First-principles data

formula  space group  case  method  remark  acceptor ionisation energy (EA − EV) [eV]  deepest defect transition level, from the nearer of the VBM and CBM [eV]
RhVO₄ (rhodium vanadate)  Cmcm, no. 63  substitutional germanium impurity at the vanadium site (Ge_V)  r2SCAN, against HSE06's band edges  -  0.16  0.16
ThPbI₆  P-31c, no. 163  substitutional thallium impurity at the lead site (Tl_Pb)  r2SCAN+rVV10, against HSE06's band edges  -  1.25  1.25
Zr₂ON₂  Ibca, no. 73  substitutional scandium impurity at the zirconium site (Sc_Zr)  a hydrogen-like model (on r2SCAN's band mass)  a hydrogen-like estimate  0.01  0.01
Cu₂ZnSiSe₄ (copper zinc silicon selenide)  Pnma, no. 62  substitutional arsenic impurity at the selenium site (As_Se)  a hydrogen-like model (on r2SCAN+rVV10's band mass)  a hydrogen-like estimate  0.12  0.12